Computed values

rev-vdW-DF2 gives the reaction AlH(MeCp)* → Al(MeCp)* + H* on Al/Sc-terminated Al3Sc(111) an Al-H bond length in the transition state (breaking bond) of 2.00 angstrom, an imaginary frequency of the transition state (magnitude, rigid slab) of 311 cm^-1, a Q_ads^TS (Bader, net) of -0.45 e and a zero-point energy contribution to the forward activation barrier of -0.07 eV.

harmonic transition-state theory on rev-vdW-DF2 gives the H-transfer step from adsorbed H2O to the Mo(111) surface, H2O* → OH* + H* (remark: this method missed its lab check on barriers) a decadic logarithm of the forward rate coefficient in s⁻¹ at 200 °C of 9.2, a decadic logarithm of the forward rate coefficient in s⁻¹ at 300 °C of 9.8, a decadic logarithm of the forward rate coefficient in s⁻¹ at 400 °C of 10.2, a common logarithm of the rate constant of the back reaction in s⁻¹ per site, at 300 °C and unit coverages of 0.3 and a log10 of the fraction of gas-phase collisions with the surface that lead to reaction at 300 °C of 0.0.

RPBE gives a regular Si-N bond near the interface of nitrided SiO2 on Si(001) (1.5 Å into the amorphous SiO2 from interface 1, total charge 0, reaction: Si-N + H2 → Si-H + H-N) (remark: one path at one site in one model; may include a change elsewhere in the stack; not checked against measurements) a reverse activation energy of 1.73 eV.

HSE06 on r2SCAN geometries predicts that an O atom (bonded to 2 Ga and 1 Zn; to 1 In, 1 Ga and 1 Zn without the defect; 3.40 Å from the defect) at an O vacancy holding one H (charge -1; as H on metal; the missing O was bonded to 1 In, 2 Ga and 1 Zn; nearest metals Zn at 1.5 Å, Ga at 1.8 Å, Ga at 2.1 Å, Zn at 2.6 Å and In at 3.6 Å) in a-InGaZnO (In:Ga:Zn = 2:3:1) (remark: such values missed their lab check; a learned potential made the glass; metals trap two of the electrons, and in HSE06 such forms are almost never as stable as charge +1) has a ¹⁷O C_Q of 5.18 MHz.

HSE06 gives an N atom (bonded to 3 Ga at 1.91 to 2.00 Å and 1 Al at 1.92 Å; 2.4 Å from the defect's centre; 0.7 Å into the GaN from the interface at the N face (000-1) of GaN) at interstitial H (charge -1; 2.2 Å into the GaN from the interface at the N face (000-1) of GaN) in a stack of Al2O3 on GaN(0001) (remark: one small model of the interface; the glass has partly ordered) a ground-state N partial charge from intrinsic atomic orbitals of -0.91 e.

ωB97M-V//ωB97X-D3(BJ) gives gaseous InFCl (name: chlorofluoroindium) an In 5s contribution to the orbital occupied by the extra electron at the optimized anion geometry of 51 %, a Cl 3p contribution to the orbital occupied by the extra electron at the optimized anion geometry of 22 %, an In 5p contribution to the orbital occupied by the extra electron at the optimized anion geometry of 13 %, a F 2p contribution to the orbital occupied by the extra electron at the optimized anion geometry of 10 %, a residual weight of the relaxed anion's extra-electron orbital after projecting out the occupied free-atom shells of 4 % and a r_rms of the extra electron's orbital in the relaxed anion of 2.1 angstrom.

PBE0-D3(BJ)//ωB97X-D3(BJ) gives the gas-phase dissociative ionization e⁻ + PbMe → Pb + CH3⁺ + 2 e⁻ (remark: not checked against measurements; an atom's spin-orbit lowering may be too small) a thermochemical onset at 0 K of 11.58 eV.

r2SCAN+rVV10 gives SiMe2(NMe2)2 adsorbed on α-cristobalite SiO2(101) with 4.9 single silanols per nm² (undissociated, 0.61 molecules/nm²) (remark: this method missed its lab check) an adsorption energy (negative if bound) of -1.03 eV.